1. orthorhombic Ag1 Au8 Cu1 In2 (Pmmm), (1,1) superlattice: DFT (PBEsol) volume 17.2 Å³ per atom
2. rhombohedral C1 S1 Y2 (R3m): DFT (r2SCAN) electron effective mass 0.29 electron masses